Ru (0001), bare, reaction Ru(cymene)(chd) → C16H21Ru* + H* (by C-H scission; Ru(cymene)(chd) = (1,3-cyclohexadiene)(p-cymene)ruthenium) at a full inhibitor layer of bis(dimethylamino)dimethylsilane (bound by SiMe2(NMe2)2 → SiC6H17N2* + ½ H2; 1.9 per nm²), less one molecule per cell,, 1.57 nm² supercell
functional: rev-vdW-DF2//r²SCAN+rVV10
remark: not checked against measurements; a spectator ligand has slipped on or left its metal
reaction energy (from the separated reactants to the adsorbed products): -1.38 eV